DFT results

Compound, System, Functional, Remark, Smallest-magnitude ¹¹⁹Sn A-tensor principal component [MHz], Principal ¹¹⁹Sn hyperfine coupling constant of intermediate magnitude [MHz], Largest-magnitude principal value of the ¹¹⁹Sn hyperfine tensor [MHz]
rutile stannic oxide, "Zn_Sn–N_O, charge -2, spin 1/2, about C2v symmetry, nucleus: Sn with 5 O at 2.07 to 2.10 Å and 1 N at 2.08 Å, 2.08 Å from the atom with the most spin, mean of 2 alike", HSE06, the isotropic part lacks core polarization, 508, 516, 544